DFT results

monoclinic HfO2 (space group P2_1/c, #14), complex of a W substitutional on Hf and a Sr substitutional on Hf, charge -1, spin 1/2, about C1 symmetry, nucleus: W with 7 O at 1.88 to 2.23 Å, part of the defect and with the most spin / PBEsol on HSE06 geometries (remark: transition-metal guests' couplings missed their lab check; the orbital term is left out, and may be large; the isotropic part lacks core polarization) / axial part b of the tungsten-183 hyperfine interaction (A∥ = a_iso + 2b) -30.1 MHz
HfZrO4 (space group Pc), W on Hf's site next to interstitial H, polar orthorhombic phase, Hf and Zr in alternate (001) planes, charge +1, spin 1, about C1 symmetry, nucleus: W with 7 O at 2.03 to 2.21 Å and 1 H at 2.41 Å, part of the defect and with the most spin / DD-PBE0 on HSE06 geometries (remark: transition-metal guests' couplings missed their lab check; the orbital term is left out, and may be large; the isotropic part lacks core polarization) / axial part b of the tungsten-183 hyperfine interaction (A∥ = a_iso + 2b) 9.69 MHz